Calculated properties

HfSnO$_{4}$ (space group Cmmm), neutral Sn vacancy defect (Vac$_\text{Sn}$), 24-atom supercell at +1.6% (100) epitaxial strain, {110} in tetragonal indexing by SCAN => net spin moment of the cell 4 μB, largest spin moment on one atom 0.700 μB
cubic potassium silicofluoride (space group Fm$\bar{3}$m), neutral K vacancy defect (Vac$_\text{K}$), supercell of 36 atoms by DFT-r2SCAN => net spin moment of the cell 1 μB, largest spin moment on one atom 0.042 μB
TiSn4S10, Cl substituting for S (site 1 of 5) in a sheet, 5% Cl by DFT-PBEsol (remark: doubtful) => net spin moment of the cell 0.333 μB, largest spin moment on one atom 0.093 μB
AlB$_{2}$N$_{3}$ (space group Cm), neutral B vacancy defect (Vac$_\text{B}$), supercell of 36 atoms by DFT (LDA) (remark: doubtful: the moment doesn't fit the electron count, so bands are partly filled on this k-mesh) => net spin moment of the cell 1.126 μB, largest spin moment on one atom 0.612 μB
CaPtO$_{3}$ (space group Cmcm), neutral Pt vacancy defect (Vac$_\text{Pt}$), supercell of 30 atoms by DFT-PBE => net spin moment of the cell 1.93 μB, largest spin moment on one atom 0.224 μB
Ba$_{2}$MgB$_{6}$O$_{12}$ (space group R$\bar{3}$), substitutional Na on the Ba site (Na$_\text{Ba}$), on 1 of 4 sublattice sites by DFT-PBE (remark: doubtful: the moment doesn't fit the electron count, so bands are partly filled on this k-mesh) => net spin moment of the cell 0.769 μB, largest spin moment on one atom 0.164 μB
β-HgS (space group F-43m), neutral Hg vacancy, 32-atom cell by DFT-PBEsol => net spin moment of the cell 0.002 μB, largest spin moment on one atom 0.000 μB
Mg$_{2}$ZnO$_{3}$ (space group P2$_{1}$/m), neutral Zn vacancy defect (Vac$_\text{Zn}$), supercell of 24 atoms by DFT (LDA) (remark: doubtful: the moment doesn't fit the electron count, so bands are partly filled on this k-mesh) => net spin moment of the cell 1.555 μB, largest spin moment on one atom 0.157 μB
Sb$_{4}$S$_{3}$SeTe$_{2}$, neutral Te vacancy defect (Vac$_\text{Te}$) (6-fold site) in a sheet, supercell of 20 atoms by r2SCAN+D3(BJ) (remark: doubtful) => net spin moment of the cell 0.222 μB, largest spin moment on one atom 0.028 μB
InAl$_{5}$N$_{6}$ (space group P31m), substitutional Zn on the Al site (Zn$_\text{Al}$) (site 1 of 2), on 1 of 15 sublattice sites by DFT-r2SCAN => net spin moment of the cell 0.999 μB, largest spin moment on one atom 0.338 μB
chalcopyrite silver gallium telluride, substitutional Sn on the Ga site (Sn$_\text{Ga}$), on 1 of 8 sublattice sites by PBE0 (remark: doubtful) => net spin moment of the cell 1 μB
MoO3, P substituting for O (site 1 of 3) in a sheet, 8.33% P by DFT-PBEsol => net spin moment of the cell 1 μB, largest spin moment on one atom 0.286 μB
SnC$_{3}$O$_{8}$ (space group C2), substitutional Al on the C site (Al$_\text{C}$) (site 2 of 2), on 1 of 6 sublattice sites by vdW-DF2 => net spin moment of the cell 1 μB, largest spin moment on one atom 0.198 μB
GaAl$_{3}$Sb$_{2}$As$_{2}$ (space group Pm), neutral Sb vacancy defect (Vac$_\text{Sb}$) (site 1 of 2), supercell of 32 atoms by PBEsol+D3 (remark: doubtful: the moment doesn't fit the electron count, so bands are partly filled on this k-mesh) => net spin moment of the cell 0.859 μB, largest spin moment on one atom 0.129 μB
GaSe (space group P-6m2), Si substituting for Ga (site 2 of 2), 1 in 16 by DFT (LDA) (remark: doubtful) => net spin moment of the cell 0.000 μB, largest spin moment on one atom 0.000 μB
Ca$_{4}$Sb$_{2}$Se (space group P$\bar{6}$m2), substitutional Sn on the Sb site (Sn$_\text{Sb}$), with 25% tin by DFT (LDA) (remark: doubtful: the moment doesn't fit the electron count, so bands are partly filled on this k-mesh) => net spin moment of the cell 0.900 μB, largest spin moment on one atom 0.105 μB